Calculated properties

Calculations on a 2D form of WSeTe (space group P63mc) (number of layers: 3) with LDA (remark: doubtful) yield an ionization energy of 3.59 eV.
With PBE, we obtain for rock-salt PbSe (110) (space group Fm-3m) (t_film = 8.8 Å) an ionization energy of 4.71 eV.
With PBE+D3(BJ), we obtain for GaAlO3 (100) (space group Pmn21) (t_film = 10.7 Å) (remark: doubtful: the cells may differ in a second way, such as a distortion that only some of them made, so their differences needn't come from the stated change) an ionization energy of 6.89 eV.
Calculations on scheelite-type LuVO4 (001) (space group I41/a) (t_film = 8.2 Å) with r²SCAN yield an ionization energy of 7.76 eV.
Calculations on a (10-10) slab of AlAs (about 14 Å thick, with phosphorus in place of the outermost arsenic) with HSE06 yield an ionization energy of 5.96 eV.
With PBE, we obtain for InAlPSb (11-20) (space group P3m1) (t_film = 8.5 Å) an ionization energy of 4.86 eV.
With PBEsol, we obtain for the (110) surface of zinc-blende GaBi (space group F-43m) (9.0 Å film) an ionization energy of 4.09 eV.
With LDA, we obtain for ordered InSb0.5As0.5 (010) (space group Cm) (t_film = 20.1 Å) an ionization energy of 4.71 eV.
Calculations on a 2D form of AlBr3 (space group C2/m) (number of layers: 3) with PBE+D3(BJ) yield an ionization energy of 6.90 eV.
When InSb (F-43m) is measured, the ionisation energy is 4.8 eV (photoemission threshold). Calculations on wurtzite InSb (11-20) (space group P63mc) (t_film = 6.8 Å) with PBE yield an ionization energy of 4.84 eV.
Calculations on ordered Ge0.5Si0.5O2 (001) (space group P21) (t_film = 21.4 Å) with PBE+D3 yield an ionization energy of 8.18 eV.
Calculations on the (11-20) surface of MgGeN2 (space group R3m) (8.0 Å film) with HSE06@PBE yield an ionization energy of 5.83 eV.